Simulation summary

Compound; Symmetry; Theory; Density-of-states mass of conduction electrons [m₀]; Conduction band effective density of states N_c at 300 K [per cm³]; Energy separation to the next conduction band [eV]; m_h [m₀]; Effective hole mass for density of states calculations [m₀]; Effective density of states at the valence band edge at 300 K [per cm³]
Cs2KGaH6; Fm-3m; r2SCAN; 0.37; 5.6e+18; 3.69; 6.4; 21; 2.5e+21
BaGeO3; P-1; r2SCAN; 0.45; 7.7e+18; 1.24; 8.2; 11; 8.6e+20
Rb2NaNbTe4; I-42m; r2SCAN+rVV10; 0.80; 1.8e+19; 0.04; 0.76; 1.6; 4.9e+19
ordered Cd0.5Zn0.5Se; P3m1; r2SCAN+rVV10; 0.11; 9.6e+17; 1.47; 0.99; 1.6; 5.2e+19